First-principles data

wet-etch step in which aqueous OH⁻ breaks the Si-H bond of the silicon model cluster Si(SiH₃)₂(OH)-H, 3 further explicit waters, etchant at 1 mol/L, an alternative to the lowest path found, associative path
functional: ωB97M-V/SMD//B3LYP-D4
remark: this method missed its lab check; rough, as a constrained structure stands in for a saddle
free energy of activation ΔG_act (25 °C, max. rise from reactants or any prior minimum): 51.7 kJ/mol

amorphous Ga2O3, Ga atom (with a share of the trapped electrons; neighbours O at 1.90, 1.94 and 1.96 Å; nearest metal Ga at 2.45 Å; 2.54 Å from the defect) at interstitial H (charge -1; as a hydroxyl; nearest metals Ga at 2.4 Å, Ga at 2.5 Å, Ga at 2.7 Å, Ga at 2.9 Å and Ga at 3.2 Å)
functional: LAK ΔSCF on r2SCAN geometries
remark: not checked against measurements; a learned potential made the glass; metals trap two of the electrons; includes a lasting rearrangement of the glass; without the cell's charged background, about 0.2 eV higher per unit of positive charge
Ga 2p XPS binding energy shift vs. the mean over Ga atoms in the defect-free film: -0.45 eV

bare Si(111), with adatoms and rest atoms (2×2), one impact of a neutral 25 eV Ar atom, incident along the normal, on a line that passes 1.28 Å from Si 1.3 Å below the top and 1.35 Å from Si 1.8 Å below the top, slab at 0 K, at the moment of the greatest force on the projectile
functional: RPBE on r2SCAN geometries
remark: not checked against measurements; one trajectory, not a mean
system potential energy measured from that of the unperturbed target and the free projectile: 10.23 eV

solid Hg(S2CNMe2)2, molecular crystal, space group C2/c, 2 formula units per primitive cell
functional: rev-vdW-DF2
ρ: 2.517 g cm⁻³
lattice parameter along the unique axis: 7.447 Å

MoCl₄* + H* -> MoCl₃* + HCl* step on the Si-terminated Mo₅Si₃(110) slab
functional: RPBE//rev-vdW-DF2
remark: this method puts whole depositions too far uphill; a bond is so stretched that an adsorbate may be little more than its pieces
surface reaction energy ΔE, each adsorbate in its own cell: 0.26 eV

the aqueous cleavage of the Sc-N bond of ScCl2(H2O)-NHSc(OH)2(H2O) (a cluster model of ScN) by water, 3 further explicit waters, in pure water, hydrolysis
functional: r2SCAN-D4/SMD//B3LYP-D4
remark: this method missed its lab check; the metal has fewer neighbors than in many solids, so may react far more easily than its film; the metal may hold too few waters; ωB97M-V's barriers on metals are below measured ones; forms with a further bridge, which can be much lower, were left out
free energy of activation ΔG_act (25 °C, max. rise from reactants or any prior minimum): 52.8 kJ/mol
log10 of the per-bond transition state theory rate in s⁻¹ at 25 °C in pure H2O: 3.5

Mn diffusion along the coincidence interface of Cu(111) with two sheets of graphene, matched at 12:13 surface cells, rotated by 16.1°, graphene strained by -1.5% and -1.5%
functional: rev-vdW-DF2
remark: the same calculation in r2SCAN missed its lab check; an idealized interface
energy of the segregated solute minus that at its most stable site in bulk Cu: 0.01 eV

HfO₂ (polar orthorhombic, No. 29) doped with Ca and Ta on 6.25% and 12.5% of the cation sites respectively, stress-free, one quasi-random Hf26Ta4Ca2O64 cell, uniform polarization reversal through the tetragonal structure
functional: r2SCAN+rVV10
remark: not checked against measurements
polarization switching barrier: 68.9 meV per formula unit
energy of the switched state relative to the initial state, with the dopant sites unchanged: -14.8 meV per formula unit
Ps = ΔP/2 along the c axis: 53.3 μC/cm²

pristine monoclinic HfO₂(1̄11), N atom (bonded to 2 C and Sn; one of 2 alike) of intact adsorbed Sn(NMe2)4, coverage 0.76 per nm²
functional: HSE06 ΔSCF on r2SCAN+rVV10 geometries
remark: its lab check passed, but had no case like this
N 1s binding energy (referenced to the vacuum level of the adsorbate-free surface, calibrated to one measured line): 402.47 eV

a-InGaO (In:Ga = 1:5), O atom (bonded to 1 In and 2 Ga; 2.43 Å from the defect) at an O vacancy with two H 3.9 and 4.1 Å away (charge 0; as two H on metals; the missing O was bonded to 3 Ga; the metals nearest to the vacant site are Ga at 2.1 Å, Ga at 2.1 Å, Ga at 2.8 Å, Ga at 2.9 Å and Ga at 2.9 Å)
functional: r2SCAN meta-GGA
remark: such values missed their lab check; a learned potential made the glass; includes a lasting rearrangement of the glass
¹⁷O NMR quadrupolar coupling parameter C_Q: 6.33 MHz
quadrupolar asymmetry parameter ηQ: 0.59

an extra F atom in amorphous W64B20N16, mean over cells, most stable site half filled in equilibrium with ideal F2 gas
functional: PBEsol on rescaled r2SCAN geometries
remark: not checked against measurements; a most stable site has a host atom moved to another place, and a lower one may have been missed; a site's energy may be too low, if the glass itself settled; a cell of the glass isn't fully settled; a learned potential made the glass
log₁₀(p/bar) of the gas at 25 °C: -68.3
log₁₀(p/bar) of the gas at 100 °C: -52.9
log₁₀(p/bar) of the gas at 400 °C: -25.7

vitreous GeSe, reaction Ge-Se + CH3OH → Ge-OCH3 + H-Se of one molecule with one Ge-Se bond, at one 2.42 Å bond picked as typical, with the attacked Ge bonded to 3 Se and 1 Ge, and the leaving Se to 2 Ge at an angle of 93° to the bond
functional: r2SCAN+rVV10
remark: a learned potential made the glass; leaves out any barrier to the bond's final parting; a higher saddle may lie on the way
ZPE correction to the TS energy (relative to the gas-phase molecule and the empty glass): -0.10 eV

ZnS (F4̄3m, #216), in shear on (111) along [11-2], other stresses relaxed
functional: r2SCAN meta-GGA
strain energy at 42% shear strain: 183.5 meV atom⁻¹
strain energy at 45.5% shear strain: 208.0 meV atom⁻¹
strain energy at 49% shear strain: 232.8 meV atom⁻¹
strain energy at 52.5% shear strain: 257.4 meV atom⁻¹
strain energy at 56% shear strain: 281.3 meV atom⁻¹
strain energy at 59.5% shear strain: 303.1 meV atom⁻¹

Ge(100)-(2×1) with every dimer capped by one OH and one H, the OH groups aligned on one side of the row, C atom (in C2H6In; bonded to 3 H and In; one of 2 alike) of reacted InMe3 (split into C2H6In (on O) and CH3 (on Ge)), coverage 0.78 per nm²
functional: PBEsol ΔSCF on r2SCAN+rVV10 geometries
remark: its lab check passed, but had no case like this; other products may be lower
C 1s binding energy (referenced to the vacuum level of the adsorbate-free surface, calibrated to one measured line): 288.54 eV

gaseous HfCp2(OMe), name: bis(cyclopentadienyl)(methoxo)hafnium
functional: G0W0@ωB97X-D3(BJ)//ωB97X-D3(BJ)
remark: not checked against measurements
binding energy of the occupied level numbered 19 from the HOMO, degenerate sets counted once: 29.3 eV
binding energy of the occupied level numbered 20 from the HOMO, degenerate sets counted once: 38.6 eV
binding energy of the occupied level numbered 21 from the HOMO, degenerate sets counted once: 39.2 eV

CuBr (110), reaction Cu(hfac)* → Cu vacancy + Cu(hfac)(g) at a top Cu atom (originally bonded to 3 Br), 1.78 nm² cell
functional: ωB97M-V//r2SCAN+rVV10
remark: not checked against measurements; a state may be metastable; the whole slab distorted, so it may not be the real surface
energy required for desorption of the etch product: 2.06 eV

4H-SiC, Al incorporated on the Si sublattice complexed with Cl incorporated on the C sublattice, in its lowest form at each charge
functional: HSE06 hybrid DFT
remark: not checked against measurements
lowest of the three principal elastic dipole components, charge +1, Fermi level pinned to the VBM (positive = lattice dilation): 12.6 eV
elastic dipole tensor, middle principal component, q = +1, EF at VBM, positive if the defect expands the lattice: 22.4 eV
largest principal elastic dipole component, q = +1, Fermi level referenced to and set at the VBM (positive sign for lattice dilation): 24.8 eV

Ir (Fm3̄m, #225), decohesion at a (111) layer of interstitial nitrogen atoms, 3.91 N per nm² or 1 per 4 primitive cells of the plane, neutral cell, cut between atomic planes 2.22 Å apart
functional: r2SCAN meta-GGA
remark: not checked against measurements
change in relaxed ideal work of fracture per N atom (energy at the new surface minus that in the bulk, negative if embrittling): -2.98 eV
relative change in relaxed work of separation with respect to the pure crystal: -37.1 %
relaxed W_sep (total for the two surfaces): 3.17 J m⁻²

HF₂⁻ attack on a Ge(SiH₃)(OH)F-SiH₃ cluster representing SiGe with Ge–Si bond rupture in aqueous medium, 3 further explicit waters, etchant at 1 mol/L, associative path
functional: ωB97M-V/SMD//B3LYP-D4
remark: this method missed its lab check; no saddle was found, so a constrained structure stands in for it
ΔE_elec of TS1 (Ge–F formation, 2 H transfers) vs. separated reactants: -27.7 kJ/mol

acetylacetone (enol) adsorbed on bare β-Si3N4(10-10), coverage 0.76 per nm², reacted: split into C5H7O2 (on Si) and H (on N), 1 O-H bond opened
functional: rev-vdW-DF2//r2SCAN+rVV10
remark: not checked against measurements; other products may be lower
adsorption energy of the reacted state relative to the gas-phase molecule (negative if exothermic): -5.45 eV

amorphous In-Ga-Zn oxide (In:Ga:Zn = 3:1:1), O atom (bonded to 3 In and 1 Ga; 2.96 Å from the defect) at an O vacancy (charge 0; the missing O was bonded to 4 In; nearest metals In at 1.8 Å, In at 1.9 Å, In at 2.3 Å, In at 2.8 Å and Zn at 3.8 Å)
functional: HSE06 on r2SCAN geometries
remark: such values missed their lab check; a learned potential made the glass; the structure isn't a minimum in HSE06; includes a lasting rearrangement of the glass; the sign means little, as η is near 1
¹⁷O NMR quadrupolar coupling parameter C_Q: -3.18 MHz

fluorinated rutile SnO₂(110) with terminal and bridging F coverages of 4.7 and 4.7 nm⁻², surface F atom (bonded to Mo of the adsorbate; 0.9 Å above the adsorbate-free surface's top heavy atom) beside reacted MoO2Cl2 (turned into Cl2FMoO2 (with F from the slab, on F and Sn)), coverage 0.78 per nm²
functional: r2SCAN+rVV10
remark: other products may be lower
F(surface)-Mo(adsorbate) bond distance: 1.90 Å

periclase (MgO), Ag incorporated on the Mg sublattice, net spin 1 μB at charge 0 and 0 μB at charge -1
functional: HSE06 hybrid DFT
remark: such values missed their lab check
reorganisation energy λ for q = 0, starting at the q = -1 equilibrium geometry: 1.22 eV
SHR in charge state 0, from the geometry of charge state -1: 18
effective phonon energy at charge 0, 0/-1 configuration coordinate: 59 meV
reorganisation energy λ for q = -1, starting at the q = 0 equilibrium geometry: 1.34 eV
SHR in charge state -1, from the geometry of charge state 0: 20
effective phonon energy at charge -1, 0/-1 configuration coordinate: 61 meV

N₂O(ads) → N₂(ads) + O(ads) on Rh(111) with 1.3 nm⁻² of preadsorbed hexafluoroacetylacetonate, 1.57 nm² cell, hfac: hexafluoroacetylacetonate
functional: RPBE//rev-vdW-DF2
remark: the reactant is unbound in this method, so this means little
intrinsic activation energy of the surface step, from the adsorbed reactant: 0.10 eV

InGaZnO₄ (P2/m, #10), W incorporated on the In sublattice complexed with a native O interstitial, with its cations ordered, on the In site with 6 O neighbours at a mean 2.19 Å, net spin 0 μB at charge +1 and 1 μB at charge 0, in a metastable form at charge +1
functional: DD-r2SCAN
remark: such values missed their lab check
PL band width W(0 K) for hole capture by the 0 state: 0.48 eV

Zr(CH₃C(CH₂)CH₃)Br₃_ads → ZrBr₃_ads + CH₃C(CH₂)CH₃_ads on Al-terminated D023-ZrAl₃(110)
functional: optB88-vdW//rev-vdW-DF2
remark: the same calculation in rev-vdW-DF2 missed its lab check; close to its periodic image, so may depend on the cell's size
intrinsic activation energy of the surface step, from the adsorbed reactant: 1.09 eV

a-GaZnO (Ga:Zn = 1:5), O atom (bonded to 2 Ga and 1 Zn; 2.86 Å from the defect) at interstitial H (charge -1; as H on metal; nearest metals Zn at 1.7 Å, Zn at 1.8 Å, Zn at 2.9 Å, Zn at 3.0 Å and Ga at 3.1 Å)
functional: LAK on r2SCAN geometries
remark: such values missed their lab check; a learned potential made the glass; usually not the lowest form at this charge
¹⁷O NMR quadrupolar coupling parameter C_Q: 5.02 MHz

SiO₂ glass of ordinary density modelled by the bond-switching method, reaction Si-O + HCl → Si-Cl + H-O of one molecule with one Si-O bond, at one 1.62 Å bond picked for a low transition state, with the attacked Si bonded to 4 O, and the leaving O to 2 Si at an angle of 122° to the bond
functional: transition-state theory on r2SCAN+rVV10
remark: not checked against measurements; the glass is a bond-switching model; the attacked bond doesn't fully break; no tunnelling or back reaction
base-10 logarithm of the ZPE-inclusive rate prefactor in s⁻¹ at 900 °C: 12.7

second saddle point on the path by which F⁻ cleaves the Si–O bond of the SiO₂ model compound Si(OSiH₃)(OH)₂-OSiH₃ in water, 2 further explicit waters, etchant at 1 mol/L, associative path; at this point: Si-O breaks
functional: ωB97M-V/SMD//B3LYP-D4
Si-O WBO (bond to leaving group): 0.19
charge of the central Si in Knizia's intrinsic atomic orbital scheme: 1.94 e
IAO atomic charge on the departing O atom: -1.03 e

argutite (GeO₂), vanadium incorporated on the Ge sublattice, in its lowest form at each charge
functional: HSE06 hybrid DFT
remark: the supercell may bias an open shell's anisotropy; not checked against measurements
ε(0/-1) − E_VBM at ΔV/V = -1.5% (hydrostatic): 2.782 eV
ε(0/-1) − E_VBM at ΔV/V = +1.5% (hydrostatic): 2.636 eV
Fermi level above EV at which the stable charge state changes between 0 and -1, with -2% biaxial strain in the (001) plane: 2.846 eV
Fermi level above EV at which the stable charge state changes between 0 and -1, with +2% biaxial strain in the (001) plane: 2.612 eV
(0/-1) charge transition level above the VBM at -1% strain under uniaxial stress along [100]: 2.730 eV
(0/-1) charge transition level above the VBM at +1% strain under uniaxial stress along [100]: 2.697 eV

c-BN, S incorporated on the N sublattice complexed with a missing N atom, charge +1, spin 1/2, about Cs symmetry, nucleus: B with 2 N at 1.55 Å, 1 S at 1.87 Å and 1 B at 2.00 Å, 2.66 Å from the atom with the most spin
functional: HSE06 hybrid DFT
remark: a lower, rearranged state exists
¹¹B quadrupolar coupling constant CQ: 1.54 MHz
electric field gradient asymmetry parameter: 0.47
net unpaired spin inside the atomic Voronoi polyhedron: 0.124 electrons
s-projected spin magnetization within the atom's PAW sphere: 0.025 electrons
PAW-sphere p spin population of the atom: 0.057 electrons

HCHO(ads) → HCO(ads) + H(ads) on Ru(0001) with 1.3 nm⁻² of preadsorbed hexafluoroacetylacetonate, 1.59 nm² cell, hfac: hexafluoroacetylacetonate
functional: harmonic transition-state theory on r2SCAN+rVV10//rev-vdW-DF2
remark: the same calculation in rev-vdW-DF2 missed its lab check on clean surfaces' barriers; any barrier to entering the layer is left out
log10 of the probability of reaction per impinging gas molecule at 300 °C, provided the layer does not block it: 0.0